DFT results

When Hf3Si3N8 (C2, #5) is calculated with HSE06 (remark: doubtful), the hole conductivity effective mass (directional harmonic mean) is 3.457 m_e.
When BaAu2Al2 (I4/mmm) (at 0.5 GPa) is calculated with LDA (remark: doubtful: it includes the strain energy of another functional's geometry), the ΔH relative to P4/nmm is 73.58 meV per atom.
When CuCoSe2 (P-4m2, #115) (constrained to the MnCoSe2 lattice) is calculated with r2SCAN+rVV10 (remark: doubtful: it relaxed to a cell whose proportions differ from the given one's by over 8%), the B_0 is 14 GPa.
We ran PBEsol on KBiNb2O6 (I-42m) and found that its mean atomic volume is 12.7 Å³ per atom.
When MgZrPd2 (Cmmm) is calculated with MACE-MPA-0 (machine-learned potential), the mean atomic volume is 17.8 Å³ per atom.
We ran LAK on rock-salt YSe (Fm-3m) (-1.6% uniaxial strain along [001]) and found that its D(E) averaged from about 0.2 eV below to about 0.2 eV above E_F is 0.500 states/eV per atom, its average v_F is 8.366 10⁵ m/s, its E_strain is 4.002 meV per atom and its stress along the uniaxial loading direction (positive for tension) is -3.149 GPa.
When BaSr2AlO4F (I4/mcm, #140) (biaxially strained by -0.8% in the (110) plane) is calculated with HSE06, the mean atomic volume is 14.7 Å³ per atom.
We ran PBEsol on CdPbHg4Se2Te4 (C2, #5) and found that its hole conductivity effective mass (directional harmonic mean) is 0.504 m_e.
We ran LDA (VWN) on TaTi2Mo13 (P4/mmm, #123) (remark: doubtful) and found that its D(E) averaged from about 0.4 eV below to about 0.4 eV above E_F is 0.604 states/eV per atom.
We ran EAM (force field) on Ti5Co7 (P-3m1, #164) and found that its B_0 is 147 GPa.
We ran PBEsol on NiAg2CuO4 (P2/m, #10) (biaxially strained by -0.5% in the (001) plane) (remark: doubtful) and found that its E_strain is 0.552 meV per atom and its mean in-plane stress (negative in compression) is -1.197 GPa.
When ThCu2Sb2 (P-3m1, #164) (biaxially strained by +2.25% in the (0001) plane) is calculated with SevenNet-l3i5 (machine-learned potential), the mean atomic volume is 24.5 Å³ per atom.
We ran r2SCAN on MgPb3S4 (R-3m) and found that its elastic stiffness coefficient c33 is 102.2 GPa, its elastic stiffness coefficient c44 is 44.32 GPa, its Poisson's ratio from the Hill-averaged bulk and shear moduli is 0.285, its polycrystalline longitudinal sound velocity is 3.971 km s⁻¹, its transverse wave speed c_T in a polycrystalline solid is 2.178 km s⁻¹ and its θ_D from elastic constants is 249.4 K.
We ran r2SCAN on BaYCu2Pb2 (P-3m1, #164) and found that its ρ_calc is 8.039 g cm⁻³, its average nearest-neighbor distance is 2.931 Å, its lattice parameter a is 4.683 Å, its unit-cell parameter c is 8.348 Å and its mean distance between the lead site and the 3 closest atoms is 2.737 Å.
When In3Te4 (R-3m) is calculated with HSE06+D3(BJ), the mean atomic volume is 29.0 Å³ per atom.
We ran r2SCAN+D3(BJ) on NiNO2F6 (Cmmm, #65) and found that its total magnetic moment per atom is 0.10 Bohr magnetons per atom.